We ran SevenNet-0 (machine-learned potential) on Sr2BiI [R-3m] (50% unlike-species pairs, P2/m ordering) and found that its average volume per atom is 40.8 Å³/atom.
We ran rVV10 on ordered Ga0.875Al0.125S [P3m1] (+2% (0001) biaxial strain) and found that its average volume per atom is 23.0 Å³/atom.
When IrBO3 [R-3c] is calculated with DFT-LDA, the average volume per atom is 8.8 Å³/atom.
When ordered Na0.5Li0.5In0.5Ga0.5S2 [C2] is calculated with DFT (PBEsol), the average volume per atom is 23.3 Å³/atom.
When elemental nitrogen (N) [Immm] (P = 3 GPa) is calculated with rev-vdW-DF2 (remark: doubtful: two programs disagree under rev-vdW-DF2), the average volume per atom is 15.3 Å³/atom.
When C4H8N2O2Te [P-1] is calculated with r2SCAN+D3(BJ), the average volume per atom is 10.1 Å³/atom.
When Pd4SnSb [P4mm] is calculated with r2SCAN meta-GGA, the average volume per atom is 17.8 Å³/atom.
When CePtSi [I4_1md] is calculated with r2SCAN meta-GGA, the average volume per atom is 20.7 Å³/atom.